Calculated properties

crystal	symmetry	method	electron effective mass m* [m₀]
AlGaAsP	Pmm2	PBE	0.14